First-principles data

At the DFT (r2SCAN) level, an O atom (bonded to 2 In, 1 Ga and 1 Zn; 3.17 Å from the defect) at an O vacancy (charge +2; the missing O was bonded to 1 In and 1 Ga; nearest metals In at 2.4 Å, Ga at 2.5 Å, In at 3.0 Å, Ga at 3.3 Å and Zn at 3.3 Å) in low-density amorphous InGaZnO$_{4}$ (4.75 g/cm³) (remark: such values missed their lab check; a learned potential made the glass; includes a lasting rearrangement of the glass) shows a nuclear quadrupole coupling constant C_Q of ¹⁷O of 3.50 MHz and an asymmetry parameter of the nuclear quadrupole interaction of 0.23. At the HSE06 on r2SCAN geometries level, an O atom (bonded to 4 In at 2.15 to 2.38 Å) in amorphous oxide with a metal composition of In:Ga:Zn = 10:1:1 (quenched sample no. 2, free of defects) (remark: such values missed their lab check; a learned potential made the glass) shows a nuclear quadrupole coupling constant C_Q of ¹⁷O of 2.90 MHz. At the LAK on r2SCAN geometries level, an O atom (bonded to 2 In and 2 Ga; 3.43 Å from the defect) at interstitial H (charge +1; as a hydroxyl; nearest metals In at 2.6 Å, Ga at 2.8 Å, In at 2.8 Å, Ga at 3.0 Å and Ga at 3.0 Å) in a-InGaO (In:Ga = 1:1) (remark: such values missed their lab check; a learned potential made the glass) shows a nuclear quadrupole coupling constant C_Q of ¹⁷O of 1.40 MHz. According to HSE06 on r2SCAN geometries, an O atom (bonded to 3 Ga; 3.31 Å from the defect) at an O vacancy holding one H (charge +1; as H on metal; the missing O was bonded to 3 Ga; nearest metals Ga at 1.8 Å, Ga at 2.0 Å, Ga at 2.9 Å, Ga at 3.0 Å and Ga at 3.4 Å) in amorphous form of Ga$_{2}$O$_{3}$ (remark: such values missed their lab check; a learned potential made the glass) has a nuclear quadrupole coupling constant C_Q of ¹⁷O of 6.09 MHz. At the DFT (r2SCAN) level, an O atom (bonded to 2 In and 2 Zn at 2.03 to 2.22 Å) in a-InZnO (In:Zn = 1:1) (quenched sample no. 4, free of defects) (remark: such values missed their lab check; a learned potential made the glass) shows a nuclear quadrupole coupling constant C_Q of ¹⁷O of 1.87 MHz and an asymmetry parameter of the nuclear quadrupole interaction of 0.34. At the HSE06 on r2SCAN geometries level, an O atom (bonded to 1 In, 1 Ga and 2 Zn at 1.85 to 2.12 Å) in amorphous oxide with a metal composition of In:Ga:Zn = 1:3:6 (quenched sample no. 2, free of defects) (remark: such values missed their lab check; a learned potential made the glass) shows a nuclear quadrupole coupling constant C_Q of ¹⁷O of 2.37 MHz. According to DFT (r2SCAN), an O atom (bonded to 1 In, 2 Ga and 1 Zn; 3.54 Å from the defect) at interstitial H (charge -1; as a hydroxyl; nearest metals Ga at 2.4 Å, Ga at 2.4 Å, In at 2.6 Å, In at 2.6 Å and Ga at 3.0 Å) in amorphous In-Ga-Zn oxide (In:Ga:Zn = 1:3:2) (remark: such values missed their lab check; a learned potential made the glass; it may ionize in a larger cell; metals trap two of the electrons, and in HSE06 such forms are almost never as stable as charge +1; the sign means little, as η is near 1) has a nuclear quadrupole coupling constant C_Q of ¹⁷O of 3.17 MHz and an asymmetry parameter of the nuclear quadrupole interaction of 0.91. According to DFT (r2SCAN), an O atom (bonded to 3 In and 1 Zn; 3.48 Å from the defect) at interstitial H (charge -1; as a hydroxyl; nearest metals Ga at 2.3 Å, In at 2.7 Å, In at 2.7 Å, Zn at 3.1 Å and In at 3.2 Å) in amorphous oxide with a metal composition of In:Ga:Zn = 3:1:2 (remark: such values missed their lab check; a learned potential made the glass; metals trap two of the electrons, and in HSE06 such forms are almost never as stable as charge +1; includes a lasting rearrangement of the glass; the sign means little, as η is near 1) has a nuclear quadrupole coupling constant C_Q of ¹⁷O of 2.12 MHz and an asymmetry parameter of the nuclear quadrupole interaction of 0.90. At the LAK on r2SCAN geometries level, an O atom (bonded to 3 In; 3.67 Å from the defect) at interstitial H (charge +1; as a hydroxyl; nearest metals In at 2.7 Å, In at 2.7 Å, In at 2.8 Å, In at 3.1 Å and In at 3.3 Å) in amorphous form of In$_{2}$O$_{3}$ (remark: such values missed their lab check; a learned potential made the glass; includes a lasting rearrangement of the glass) shows a nuclear quadrupole coupling constant C_Q of ¹⁷O of 4.38 MHz.